Simulation summary

ordered In0.25Ga0.75P (#160) | r²SCAN (remark: without LO-TO splitting) | maximum zone-center phonon frequency (no LO-TO splitting) 385 cm^-1
Ge2Si (#225) | HISS (remark: without LO-TO splitting) | maximum zone-center phonon frequency (no LO-TO splitting) 237 cm^-1
seleninyl difluoride (#1), pressurized to 3 GPa | rVV10 (remark: without LO-TO splitting) | maximum zone-center phonon frequency (no LO-TO splitting) 919 cm^-1
TiNi2 (Cmcm), +1% uniaxial strain along [010] | MEAM (force field) (remark: doubtful: it relaxed to a cell whose proportions differ from the given one's by over 8%; without LO-TO splitting) | maximum zone-center phonon frequency (no LO-TO splitting) 302 cm^-1